First-principles data

r²SCAN+rVV10 run on adsorbate-free Au(111), reaction WCl5 → WCl4* + Cl* (dissociative adsorption), A = 1.16 nm² per surface cell finished: d(W–Cl) at the TS (bond cleaved) = 3.50 Å, lower bound on the size of the imaginary frequency along the reaction coordinate at the TS = 63 cm^-1